Simulation summary

Bismuth replacing mercury (BiHg) (site 2 of 3) in ZnHg₃CdTe₅ (C2) (1/9 substitution) was studied in r²SCAN, where its lattice constant a equals 6.483 Å, its lattice constant b equals 33.23 Å, its lattice constant c equals 4.598 Å, its mean distance from the doped site to its 4 nearest neighbours equals 3.057 Å and its change in volume per atom equals 2.563 %. Within GGA-PBEsol, the Ni₈Ti (1 0 0) surface (I4/mmm) (d_slab = 3.7 Å) is found to have a computed band gap of 0.0 eV. Within rVV10, arsenic replacing selenium (AsSe) (site 3 of 4) in SnZrHf₂Se₈ (P2/m) (1/16 substitution) is found to have a substitution energy of 1.4 eV. Hf substituting for Sc in Sc2IrAl (Fm-3m) (1 in 16) was studied in vdW-DF, where its density of states within about 0.4 eV of the Fermi level equals 0.457 states/eV per atom. Lead replacing indium (PbIn) (3-fold site) in In₂S (R3̄m) (1/16 substitution) was studied in r²SCAN, where its lattice constant a equals 3.949 Å, its lattice constant c equals 34.55 Å, its mean distance from the doped site to its 3 nearest neighbours equals 2.920 Å and its change in volume per atom equals 2.715 %. A neutral Ga-on-C antisite in TiMo2GaC2 (P63/mmc) (48-atom cell) was studied in r²SCAN, where its mean outward shift of the defect site's first shell of neighbours equals 0.208 Å and its largest shift of a host atom equals 0.258 Å. The (001) surface of Sc2TaNbGe2 (P-4m2) (22.1 Å film) was studied in v2-sregTM, where its density of states within about 0.2 eV of the Fermi level equals 0.871 states/eV per atom. Within GGA-PBEsol, silver replacing gold (AgAu) (site 2 of 2) in Au₄Ta (C2/m) (1/24 substitution) is found to have a density of states within about 0.4 eV of the Fermi level of 0.654 states/eV per atom. Within SevenNet-l3i5+D3(BJ) (machine-learned potential), AgCuLi₁₀O₈ (C2/m) is found to have a transverse speed of sound in a polycrystal of 3.503 km/s and an elastic Debye temperature of 544.7 K. Within GGA-PBEsol, a neutral nitrogen monovacancy (VN) in BiSnTi₄N₂ (P6̄m2) (simulation box of 32 atoms) is found to have a density of states within about 0.4 eV of the Fermi level of 0.672 states/eV per atom. Within r²SCAN, Zr₃NbHf₂GeSi₂ (Amm2) is found to have a volume of 19 Å³ per atom. Within r²SCAN, Zn₄CuAu₂ (R3̄m) (remark: doubtful) is found to have a density of states within about 0.4 eV of the Fermi level of 0.244 states/eV per atom. P substituting for S in MoCS (Cmc21) (1 in 12) was studied in r²SCAN, where its density of states within about 0.4 eV of the Fermi level equals 0.239 states/eV per atom. Within TASK, the Pd₂Nb (0 1 0) surface (Immm) (d_slab = 5.9 Å) is found to have a density of states within about 0.2 eV of the Fermi level of 0.970 states/eV per atom. Within r²SCAN, aluminum replacing gallium (AlGa) in Ga₂IrCr (Fm3̄m) (1/16 substitution) is found to have a density of states within about 0.4 eV of the Fermi level of 0.372 states/eV per atom, a spin polarisation near the Fermi level of 55.80 %, a net spin moment of the cell of 26.55 μB and a largest spin moment on one atom of 3.378 μB. SrAuP (I41md) was studied in MACE-MPA-0 (machine-learned potential), where its shear modulus (Hill average) equals 29.69 GPa, its Young's modulus (Hill average) equals 76.82 GPa, its elastic constant C11 equals 103.9 GPa, its elastic constant C12 equals 28.06 GPa, its elastic constant C13 equals 42.98 GPa and its elastic constant C33 equals 130.9 GPa.